{"formula": "pristine α-Al2O3(0001)", "case": "surface Al atom (bonded to 5 O; 1.5 Å below the adsorbate-free surface's top heavy atom; one of 2 alike) beside the adsorbed product of the step HfCl3* → HfCl2* + Cl* (earlier: HfCl4 dissociates at its bond to Cl), surface coverage 0.73 nm⁻²", "xc": "PBEsol ΔSCF on r2SCAN+rVV10 geometries", "remark": "its lab check passed, but had no case like this; its calibration, in a metal, may not carry over; the product may have lower forms", "Al 2p3/2 binding energy (referenced to the vacuum level of the adsorbate-free surface, calibrated to one measured line) [eV]": 78.70}